DFT results

DFT-PBEsol run on Ca3YHf2As6 (C2/m), (010) surface, 5.9 Å film finished: surface energy = 1.3 J/m2
r2SCAN+D4 run on Mg₃SSe₂ (Immm, #71), (010) facet, 10.7 Å film finished: electron affinity = 2.7 eV
r2SCAN+rVV10 run on ScNi5Ga7 (Imm2), Si substituting for Ga (next to 7 Ga, 6 Ni and 1 Sc), 14.3% Si (remark: doubtful: the average over energy may be far from the value at the Fermi level itself, and can even change the other way) finished: density of states within about 0.4 eV of the Fermi level = 0.427 states/eV per atom
SevenNet-l3i5 (machine-learned potential) run on Y4ScSb5 (I4/m) finished: shear modulus (Hill average) = 27.95 GPa, Young's modulus (Hill average) = 72.70 GPa, elastic constant C11 = 126.5 GPa, elastic constant C12 = 37.02 GPa, elastic constant C13 = 19.74 GPa, elastic constant C33 = 141.0 GPa